Calculated properties

Neutral interstitial Y in PPbSeY (P4/mmm) (32-atom supercell, referenced to the pure elements) was studied in PET-OMAD-S (machine-learned potential), where its energy of formation equals 1.55 eV.